Calculated properties

Task: estimate the r2SCAN with spin–orbit coupling result for BiAgCaSr (F-43m, cubic) (remark: The undoped crystal's own electrons and holes change the coefficient by 10 μV/K or more up to 10¹⁹ per cm³ at 300 K, up to 10²⁰ at 600 K and up to 10²⁰ at 900 K, and the second set's often at heavier doping and lower temperature too. Those values, of which some even have their sign reversed, hang on the gap, and on giving electrons and holes the same relaxation time. r2SCAN usually makes a gap too narrow. HSE06 gives these bands a gap of 0.05 eV).
Answer: intrinsic σ/τ at room temperature 3.4 ×10¹⁸ per Ω m s, intrinsic σ/τ at 600 K 14 ×10¹⁸ per Ω m s and intrinsic σ/τ at 900 K 30 ×10¹⁸ per Ω m s

Task: estimate the r2SCAN with spin–orbit coupling result for ZrCuSiAs-type LaZnAsO (P4/nmm) (remark: The undoped crystal's own electrons and holes change the coefficient by 10 μV/K or more up to 10¹⁸ per cm³ at 900 K, and the second set's often at heavier doping and lower temperature too. Those values hang on the gap, and on giving electrons and holes the same relaxation time. r2SCAN usually makes a gap too narrow. HSE06 gives these bands a gap of 1.21 eV).
Answer: undoped a-axis Seebeck coefficient at 600 K -262 μV K⁻¹, undoped a-axis Seebeck coefficient at 900 K -174 μV K⁻¹, S_c (undoped, 600 K) -298 μV K⁻¹ and S_c (undoped, 900 K) -215 μV K⁻¹

Q: What does r2SCAN give for double perovskite TaScSr2O6 (P21/c, monoclinic) (for T = 300 K)?
A: The single-grain lattice thermal conductivity κ_l (a axis, 100 nm grain) is 2.6 W m-1 K-1, the phonon thermal conductivity in the b direction inside one 100 nm grain is 2.7 W m-1 K-1 and the lattice thermal conductivity along the c axis within a single 100 nm grain is 2.6 W m-1 K-1.

Q: What does r2SCAN give for In2Te (P-3m1, trigonal)?
A: The Fermi-surface rms of the electron group velocity is 0.91 ×10⁶ m/s, the Allen–Dynes logarithmically averaged phonon energy is 7.1 meV, the root-mean-square phonon energy ħω_2 weighted by electron–phonon coupling is 8.5 meV, the electron-phonon coupling constant λ times mean square phonon energy is 40 meV², the phonon energy at which the cumulative electron-phonon coupling λ(ω) reaches half its total is 8.3 meV and the ħω_max is 14 meV.